RhSi in Pnma, iodine interstitial defect (I(i)), other low-energy position, I in place of a host Si pushed off-site, I neighbors Rh ×6 and Si ×3, I offset 0.10 Å from the nearest regular Si lattice site by r²SCAN -> shortest iodine-rhodium distance 2.55 Å, shortest iodine-silicon distance 2.86 Å